Mo6Ag (Fmmm), (010) surface, 10.9 Å film
functional: AM05
vacuum work function: 4.25 eV

orthorhombic Sc2Pt4AlGe (Amm2, #38), neutral antisite Al on the Pt sublattice (next to 1 Al, 2 Ge, 4 Pt and 4 Sc), supercell of 24 atoms
functional: TM
DOS within ~0.4 eV of EF: 0.352 states/eV per atom

Ba4TiRu3O12 (R-3m), La substituting for Ba (site 2 of 2), 1 in 8
functional: r2SCAN
DOS within ~0.4 eV of EF: 0.295 states/eV per atom
spin polarization near the Fermi level: -60.38 %
cell spin magnetic moment: 7 μ_B
maximum local spin moment: 1.106 μ_B

tetragonal Cs2InCrI5Cl (I4mm, #107)
functional: PBEsol
remark: not the ground state; doubtful: the cell and its end members may not have kept one structure
energy of mixing ΔE_mix (reference states: Cs2InCrCl6 and Cs2InCrI6, both in space group Fm-3m): 7.173 meV per atom